## amorphous InGaZnO4 (cooled at 270 K/ps), Ga atom (bonded to 5 O at 1.86 to 2.11 Å), defect-free, quenched sample 5
r2SCAN with semicore states results
remark: such values missed their lab check; a learned potential made the glass
quadrupole coupling C_Q of ⁷¹Ga: 27.1 MHz